Simulation summary

## monoclinic Ir3RhSi4 (No. 6)
r2SCAN+SOC results
density of states N(E) averaged over approximately E_F ± 0.4 eV: 0.351 states/eV per atom

## tetragonal SrPd2InSi (No. 129), V_Sr[0], 30-site supercell
DFT (r2SCAN) results
density of states N(E) averaged over approximately E_F ± 0.4 eV: 0.484 states/eV per atom

## cubic LaPt4Zn (No. 216)
optB88-vdW results
density of states N(E) averaged over approximately E_F ± 0.4 eV: 0.396 states/eV per atom

## rhombohedral ScV2AlO6 (No. 146), Sc_Al[0], 40-site supercell
DFT (r2SCAN) results
remark: doubtful: the run may have ended in a false, metastable or unconverged electronic or spin state
density of states N(E) averaged over approximately E_F ± 0.4 eV: 0.277 states/eV per atom
electron spin polarization in an energy window around E_F: 100 %

## NiAgAl3 (P3m1), neutral Ag-on-Ni antisite, 45-atom cell
DFT (r2SCAN) results
density of states N(E) averaged over approximately E_F ± 0.4 eV: 0.213 states/eV per atom

## hexagonal Mg4Ir2GeSi (No. 187)
hybrid DFT (HSE06) results
density of states N(E) averaged over approximately E_F ± 0.4 eV: 0.195 states/eV per atom

## tetragonal Mo3Pt2Cu3 (No. 115), V_Cu[0] (next to 4 Cu, 4 Mo and 4 Pt), 32-site supercell
DFT (r2SCAN) results
density of states N(E) averaged over approximately E_F ± 0.4 eV: 0.629 states/eV per atom

## Mg4Pd9AuP4 (Cm), far pair
hybrid DFT (HSE06) results
density of states N(E) averaged over approximately E_F ± 0.4 eV: 0.190 states/eV per atom

## tetragonal ZrRh6Ga (No. 123)
DFT-PBEsol results
density of states N(E) averaged over approximately E_F ± 0.4 eV: 0.894 states/eV per atom

## monoclinic NpSi2 (No. 15)
hybrid DFT (HSE06) results
density of states N(E) averaged over approximately E_F ± 0.4 eV: 0.472 states/eV per atom
largest local magnetic moment (spin contribution): 3.562 μB

## tetragonal Sc2ZrGa2 (No. 127), Sn_Ga, substituted fraction x = 1/12
DFT (r2SCAN) results
density of states N(E) averaged over approximately E_F ± 0.4 eV: 1.048 states/eV per atom

## trigonal Co6Pd (No. 164)
DFT-PBEsol results
density of states N(E) averaged over approximately E_F ± 0.4 eV: 0.951 states/eV per atom
electron spin polarization in an energy window around E_F: -51.84 %
arithmetic mean of the Voigt and Reuss shear moduli: 109.2 GPa
Young's modulus (Voigt–Reuss–Hill average): 284.0 GPa
stiffness matrix element C11: 400.1 GPa
stiffness matrix element C12: 181.9 GPa

## tetragonal MgZnGaAl2 (No. 107), Pb_Mg, substituted fraction x = 1/5
hybrid DFT (HSE06) results
density of states N(E) averaged over approximately E_F ± 0.4 eV: 0.214 states/eV per atom

## Mo3ReS4Se4 (Imm2)
DFT (r2SCAN) results
density of states N(E) averaged over approximately E_F ± 0.4 eV: 0.228 states/eV per atom

## BaLa2Se3 (P-3m1)
WC results
density of states N(E) averaged over approximately E_F ± 0.4 eV: 0.456 states/eV per atom

## hexagonal Fe3Al2Si (No. 194), V_Fe[0], 36-site supercell
DFT (r2SCAN) results
density of states N(E) averaged over approximately E_F ± 0.4 eV: 0.444 states/eV per atom
electron spin polarization in an energy window around E_F: -20.62 %
M_tot per cell: 30.41 μB
largest local magnetic moment (spin contribution): 2.141 μB

## tetragonal MgHfZn2 (No. 123)
SCAN results
density of states N(E) averaged over approximately E_F ± 0.4 eV: 0.357 states/eV per atom

## ZrTa3C4 (I4/mmm), neutral Ta vacancy (site 2 of 2), 32-atom cell
WC results
density of states N(E) averaged over approximately E_F ± 0.4 eV: 0.253 states/eV per atom

## rhombohedral Ba3MgLa3Se8 (No. 166), La_Ba[0], 30-site supercell
vdW-DF3-opt1 results
density of states N(E) averaged over approximately E_F ± 0.4 eV: 0.270 states/eV per atom

## trigonal CoAuAgSn2 (No. 156), V_Au[0], 30-site supercell
DFT (r2SCAN) results
remark: doubtful
density of states N(E) averaged over approximately E_F ± 0.4 eV: 0.435 states/eV per atom
electron spin polarization in an energy window around E_F: -9.17 %
M_tot per cell: 1.608 μB
largest local magnetic moment (spin contribution): 0.933 μB

## orthorhombic TaPd2 (No. 71), As_Pd, substituted fraction x = 1/18
HISS results
density of states N(E) averaged over approximately E_F ± 0.4 eV: 0.367 states/eV per atom

## trigonal Si3C (No. 164)
DFT (r2SCAN) results
density of states N(E) averaged over approximately E_F ± 0.4 eV: 0.164 states/eV per atom

## hexagonal VNiP (No. 189)
DFT-PBEsol results
density of states N(E) averaged over approximately E_F ± 0.4 eV: 0.924 states/eV per atom

## tetragonal Ti2CrCo (No. 123), V_Ti[0], 32-site supercell
DFT (r2SCAN) results
density of states N(E) averaged over approximately E_F ± 0.4 eV: 0.734 states/eV per atom
electron spin polarization in an energy window around E_F: -37.21 %
M_tot per cell: 14.55 μB
largest local magnetic moment (spin contribution): 2.159 μB